compound & system & theory & remark & log10 A (s⁻¹), reaction from the adsorbed state, 400 °C \\
\hline
bare W(110) slab & reaction [C2H5O]* + MoO2Cl2 → Cl* + [C2H5O]MoO2Cl* at a full inhibitor layer of ethanol (bound by EtOH → C2H5O* + ½ H2; 6.7 per nm²), in-plane cell area 1.48 nm², pressure of the gas 10 Pa & transition-state theory on r2SCAN+rVV10 & not checked against measurements; a lower path may exist; from a constrained structure, not a true saddle; the adsorbed precursor is ionized, so this holds only at about one per cell; the top may be a constrained point on the way into the layer; with estimated vibrations & 12.2 \\